First-principles data

P atom occupying an interfacial Si site in the CoSi2(111)/3C-SiC(111) coincidence structure (both slabs Si-terminated), most stable site, solute coverage 1 atom per 1.10 nm², 9:13 coincidence cell, 13.9° rotation, SiC strained 1.5% and 1.5%
functional: r2SCAN meta-GGA
remark: an idealized interface, with no sites tried inside the SiC
shortest P-Co distance from the solute: 2.21 Å
shortest P-Si distance from the solute: 2.31 Å
q_Bader of the P solute: -0.85 e
Hirshfeld spin moment of the P solute: 0.00 Bohr magnetons
site volume of the P solute from Voronoi tessellation: 14.3 Å^3